Calculated properties

At the MS2 level, NaCl-type mercuric selenide (relaxed from the rocksalt structure) shows an E$_{f}$ of -0.10 eV/atom. When HgSe (sphalerite, F-43m) is measured, the formation enthalpy is -59.413 kJ/mol (298 K). At the DFT-PBEsol level, Mg$_{2}$Cu$_{4}$SiGeS$_{6}$Se$_{2}$ in Cm, No. 8 (under 15 GPa) shows a mean atomic volume of 16.2 Å3/atom. According to hybrid DFT (HSE06), CdC$_{2}$N$_{2}$S$_{2}$ in C2/c, No. 15 (with the lattice vectors of CaC$_{2}$N$_{2}$S$_{2}$) has a calculated minimum direct energy gap of 2.850 eV and a hole effective mass (harmonic mean over directions) of 1.411 m_e. According to DFT (r2SCAN), HfZrSi2 in P4/mmm has a mean atomic volume of 19.4 Å3/atom.